Calculated properties

We ran GGA-PBEsol on Cu3AgAl3 intermetallic (space group P1) (P1 configuration, 42% heteroatomic pairs) and found that its volume is 13.6 Å³ per atom.

When BeZn2Se2Te (space group P3m1) is calculated with GGA-PBEsol, the calculated smallest direct gap is 1.323 eV.

We ran PET-OMat-S (machine-learned potential) on Ta3Co7MoAl intermetallic (space group P3m1) and found that its lowest optical phonon at the zone centre (negative if imaginary) is 57.75 cm⁻¹.

We ran HSE on the yttrium tungsten copper oxide YW4Cu3O12 (space group Im-3) (remark: doubtful: it includes the strain energy of another functional's geometry) and found that its formation energy is -1.64 eV per atom.